DFT results

Compound, System, Theory, d_min(N_ads-Ru_surf) [Å]
N2 on Ru(0001) bearing a (2×2) quarter layer of O at hcp sites, "coverage 0.99 per nm², intact", vdW-DF2, 2.08